First-principles data

With r2SCAN+rVV10, we obtain for GeO₄Sn₂ [I4/mcm] a volume of 15 Å³ per atom.
Calculations on Mn₂S₃V [R-3c] with r2SCAN+rVV10 yield a volume of 16 Å³ per atom.
With r2SCAN, we obtain for N₄NaNb₂Ta [Pmma] a density of 8.71 g/cm³, an energy above competing phases of 31 meV/atom, a cohesive energy of 6.33 eV/atom and a states at Fermi level of 0.06 per eV per atom.
Calculations on Ni₃O₉Pb₂ [I23] with r2SCAN yield a volume of 12 Å³ per atom.
Calculations on manganese monoselenide [P4/nmm] with r2SCAN (remark: not an altermagnet) yield a spin polarisation of a current along its best direction of 0.00 %, a largest altermagnetic splitting of 0.00 eV and a mean altermagnetic splitting of 0.000 eV.
With r2SCAN, we obtain for AlGa₂InO₆ [Pna2₁] a formation energy of -2.3 eV per atom.
Calculations on H2Si2O3 [P321] with HSE06 yield a calculated band gap of 8.3 eV.
Calculations on GeLa₂Rh₃ [R-3m] with PBEsol yield a calculated band gap of 0.0 eV.
Calculations on Ba₂O₈Tc₃ [Cmmm] with PBE0 yield a formation energy of -2.1 eV per atom.
With r2SCAN, we obtain for Co₅Ga₆ [Immm] a volume of 12 Å³ per atom.
With GW (G0W0@r2SCAN), we obtain for aluminium nitride [P4₂/mnm] a calculated band gap of 6.0 eV. In experiments on AlN (phase not stated), the band gap is 6.0 eV (gate dielectric).
Calculations on Al₅LaNiRh [Imm2] with r2SCAN yield a bulk modulus of 100 GPa.